With MACE-MPA-0 (machine-learned potential), we obtain for monoclinic YLuSi2O7 (space group C2, no. 5) (uniaxially strained by +0.75% along [010]) an energy relative to the unstrained cell of 0.272 meV/atom and a uniaxial stress, positive in tension of 0.894 GPa.
With r²SCAN+D3(BJ)-ATM, we obtain for rhombohedral CdCl2 (space group R-3m, no. 166) (biaxial ε∥ = +2%, (0001) plane) an energy relative to the unstrained cell of 4.220 meV/atom and a mean in-plane stress, positive in tension of 1.326 GPa.
Calculations on tetragonal CaCoO2 (space group P4/mmm, no. 123) (uniaxially strained by +1.6% along [100]) with DFT (LDA) (remark: doubtful: it includes the strain energy of another functional's geometry) yield an energy relative to the unstrained cell of 7.958 meV/atom.
With MACE-MPA-0 (machine-learned potential), we obtain for rhombohedral Fe2Co4InSi (space group R-3m, no. 166) (+3% equibiaxial strain in (0001), other strain components zero) an energy relative to the unstrained cell of 29.28 meV/atom and a mean in-plane stress, positive in tension of 11.76 GPa.